r2SCAN predicts that GaPtMg2Ba in P4/mmm, No. 123 has a ρλ along the worst axis of 45.2 ×10⁻¹⁶ Ω m² and a current spin polarisation P of 31 %.
r2SCAN predicts that PdRuLaGe2 in I-4m2, No. 119 has a bulk modulus B0 of 120 GPa.
r2SCAN shifted to the HSE06 gap gives strontium orthostannate in Pbam, No. 55 a real part of the refractive index for E ∥ a at 589 nm of 1.91, a nb(589 nm) of 1.89 and a refractive index nc at 589 nm of 1.93.
r2SCAN predicts that Ir2Rh9Fe in P4/mmm, No. 123 has a density of states at the Fermi energy including spin-orbit interaction of 1.02 per eV per atom and a cohesive energy including spin-orbit coupling of 5.43 eV per atom.